DFT results

When a tungsten-on-copper substitution (WCu) in stannite-type SnCdCu2Se4 (substitution level 1/8) is calculated with GAM (remark: doubtful: it includes the strain energy of another functional's geometry), the energy of substitution is 3.65 eV.